First-principles data

When monoclinic AgFeCl$_{5}$ in C2/c, monoclinic is calculated with HSE06 hybrid DFT (remark: without spin-orbit coupling), the complexity factor of the electrons in HSE06 is 4.5, the electron mass in HSE06, in the lightest direction is 0.55 mₑ, the electron mass in HSE06, in the heaviest direction is 48.62 mₑ, the least vertical distance from the electrons' band to the next, near its edge, in HSE06 is 0.24 eV, the assured complexity factor of the electrons in HSE06 is 2.9 and the assured density-of-states mass of the electrons in HSE06 is 1.73 mₑ.